First-principles data

| formula | system | method | Ge-O(ligand) bond order (Wiberg) | lowest Ge–OH Wiberg bond index | largest Ge–O(hydroxo) Wiberg bond index | Wiberg bond order between Ge and coordinated water |
|---|---|---|---|---|---|---|
| [Ge(HO₂)(OH)₃(H₂O)] in aqueous solution | trigonal bipyramidal, singlet, ligand bound by 1 O, protonated at O; ligand, in any protonation state: peroxide | ωB97M-V/SMD//B3LYP-D4 with no outer waters | 0.61 | 0.75 | 0.76 | 0.24 |